First-principles data

| crystal | space group | system | functional | remark | result |
|---|---|---|---|---|---|
| intermetallic LaIrAl3 | No. 107 | Mössbauer signal from 193Ir nuclei | r2SCAN meta-GGA | - | iridium quadrupole splitting Δ -0.12 mm/s; Ir-site Vzz -0.78 ×10²¹ V/m²; ηQ(Ir) 0.00 |
| MnPt6Ge (manganese platinum germanide) | No. 123 | - | r2SCAN + SOC | - | magnetocrystalline anisotropy coefficient 0.22 MJ/m³; E_MCA 0.17 meV per magnetic atom |
| K3Sr2NpSe6 | C2/m | - | r2SCAN+rVV10 | - | average QTAIM charge of K 0.80 e; average QTAIM charge of Sr 1.50 e; average QTAIM charge of Np 1.92 e; average QTAIM charge of Se -1.22 e |
| Pb3Te2I2 | No. 12 | - | r2SCAN+rVV10 shifted to the HSE06 gap | - | optical absorption coefficient for vertical transitions at a wavelength of 589 nm 6.9 per μm; ideal PCE at 0.5 μm absorber thickness (direct transitions only) 24.4 % |
| intermetallic HfCo4Zn8 | No. 139 | - | r2SCAN + SOC | - | mL(Hf) with spins along the c direction -0.016 μ_B; orbital magnetic moment of hafnium with spins along the a axis -0.020 μ_B |
| PbFeBrCl4 | No. 2 | - | r2SCAN+U+rVV10 | - | magnitude of the Fe spin magnetic moment with spin-orbit coupling 3.87 μ_B; magnitude of the Cl spin magnetic moment with spin-orbit coupling 0.14 μ_B |
| Ag3PdF6 (silver palladium fluoride) | No. 69 | - | r2SCAN shifted to the HSE06 gap | - | optical absorption coefficient for vertical transitions at a wavelength of 589 nm 39 per μm |
| intermetallic Ca3IrAg | No. 69 | Mössbauer signal from 193Ir nuclei | r2SCAN meta-GGA | - | iridium quadrupole splitting Δ -4.73 mm/s; Ir-site Vzz -29.2 ×10²¹ V/m²; ηQ(Ir) 0.54 |
| Au3NbTe4 | P-43m | Ba on Au's site | r2SCAN+rVV10 with HSE06 band edges | further charges may be stable | no. of unpaired electrons for defect charge -1 2 |
| CsNaTiO3 (cesium sodium titanium oxide) | No. 63 | Nb substitutional on Ti | r2SCAN with HSE06 band edges | further charges may be stable | ε(+1/0) − Ev 4.22 eV; Ec − ε(+1/0) 0.94 eV |
| Bi4Ta2O11 | P-1 | electrons | HSE06 + SOC | - | peak τ-scaled power factor σS²/τ at 600 K 11 ×10¹⁰ W/(m K² s); peak τ-scaled power factor σS²/τ at 900 K 12 ×10¹⁰ W/(m K² s) |
| Mg2NiCr3S8 (magnesium nickel chromium sulfide) | No. 166 | - | r2SCAN + SOC | - | mL(Cr) with spins along the c direction -0.015 μ_B; orbital magnetic moment of chromium with spins along the a axis -0.017 μ_B |
| Cu14AuGe (copper gold germanide) | No. 38 | Mössbauer signal from 197Au nuclei | r2SCAN meta-GGA | - | gold quadrupole splitting Δ -1.35 mm/s; Au-site Vzz -11.5 ×10²¹ V/m²; ηQ(Au) 0.84 |
| intermetallic Pd12PtIn3 | No. 123 | - | r2SCAN meta-GGA | - | Pt-site Vzz -7.70 ×10²¹ V/m²; ηQ(Pt) 0.00 |
| HgGa2Cl8 | C2/m | - | r2SCAN+rVV10 | - | Hg-site Vzz -8.34 ×10²¹ V/m²; ηQ(Hg) 0.48; unsigned quadrupole coupling constant (QCC) of Hg 78.1 MHz; highest Hg NQR frequency 40.5 MHz |
| LiTl2MnI6 (lithium thallium manganese iodide) | No. 2 | - | r2SCAN meta-GGA | - | magnetic ordering (Curie) temperature 44 K; mean-field ordering temperature 56 K; paramagnetic Curie temperature θp 56 K; bandwidth of the spin-wave dispersion 13 meV |
| LaFeRhGe2 (lanthanum iron rhodium germanide) | No. 119 | - | r2SCAN + SOC | - | μ_orb of Fe (spins ∥ [110]) 0.086 μ_B; μ_orb of Rh (spins ∥ [110]) 0.019 μ_B |
| Sc2IrPt3Si4 (scandium iridium platinum silicide) | No. 115 | - | r2SCAN meta-GGA | - | unsigned quadrupole coupling constant (QCC) of Ir 169 MHz; highest Ir NQR frequency 84.6 MHz |
| 6H-SiC | P63mc | holes | HSE06 + SOC | - | thermoelectric power (TEP) at 300 K with doping of 1e+18 per cubic centimetre 606 μV/K; thermoelectric power (TEP) at 300 K with doping of 1e+19 per cubic centimetre 408 μV/K; thermoelectric power (TEP) at 300 K with doping of 1e+20 per cubic centimetre 215 μV/K |
| AgCuIn2Se4 | I-42m | holes | HSE06 + SOC | - | peak τ-scaled power factor σS²/τ at 300 K 9.3 ×10¹⁰ W/(m K² s); peak τ-scaled power factor σS²/τ at 600 K 32 ×10¹⁰ W/(m K² s); peak τ-scaled power factor σS²/τ at 900 K 59 ×10¹⁰ W/(m K² s) |
| tetragonal Nb4O5(201)/tetragonal MgF2(110) interface | - | - | r2SCAN+rVV10 | - | interface dipole Δ -0.63 eV |
| La7TcCl12 (lanthanum technetium chloride) | No. 148 | - | r2SCAN+rVV10 | - | density-of-states mass of conduction electrons 6.1 m_0; effective conduction band density of states (300 K) 3.7e+20 per cm³; hole mass 1.5 m_0; density of states effective mass of holes 3.9 m_0; VB effective density of states at 300 K 1.9e+20 per cm³ |
| intermetallic BaIr6In12 | No. 166 | - | r2SCAN meta-GGA | - | Ir-site Vzz 4.24 ×10²¹ V/m²; ηQ(Ir) 0.72; unsigned quadrupole coupling constant (QCC) of Ir 83.7 MHz; highest Ir NQR frequency 45.3 MHz |
| orthorhombic CaH2(001)/cubic C(110) heterointerface | - | - | r2SCAN+rVV10 with HSE06 band edges | this method missed its lab check | valence band lineup (CaH2 measured from C) -0.31 eV; conduction band lineup (CaH2 measured from C) -1.55 eV |